First-principles data

Crystal; Symmetry; System; Functional; Work function φ [eV]
SrMnIrP2; I-4m2; (100) surface, 7.9 Å film; vdW-DF-C09; 3.69
ZrNbNiP; P21/m; (010) surface, 8.9 Å film; HISS; 3.70
Ti4Ir3; -; (10-10) thin film, ~13 Å thick; HISS; 3.71
Hf2NiZnN(100); P4/nmm; 8.5 Å thick; r2SCAN meta-GGA; 3.83
BaYIn2(110); P4/mmm; 8.3 Å thick; DFT (PBEsol); 3.16
NiGe4; P4/nbm; (001) surface, 10.4 Å film; WC; 4.47
TiIrAu; -; (100) thin film, ~13 Å thick, indexed on the ordered crystal's axes, outermost Au replaced by Ag; HSE06 hybrid DFT; 4.51
LaAg2Si2(100); I4/mmm; 6.4 Å thick; HSE06 hybrid DFT; 3.81
Mg2Zn3Al2(110); C2/m; 11.1 Å thick; optB88-vdW; 3.92
Ba2MgSn6; P-3m1; (10-10) surface, 12.0 Å film; r2SCAN+rVV10+SOC; 2.93
TiRhGe; -; (11-20) thin film, ~9 Å thick, indexed on the ordered crystal's axes, outermost Rh replaced by Ir; BEEF-vdW; 4.76
YRhPO(100); P4/nmm; 3.9 Å thick; DFT (PBEsol); 4.66
Ba2MgAu6Si(11-20); R-3m; 6.7 Å thick; r2SCAN meta-GGA; 4.05
PdNi5(10-10); P-3m1; 8.8 Å thick; DFT (PBEsol); 4.96
Ag3ZnIn3(0001); P6_3/mmc; 4.5 Å thick; HISS; 3.89
FeCr2Se4(110); C2/m; 10.2 Å thick; r2SCAN meta-GGA; 5.03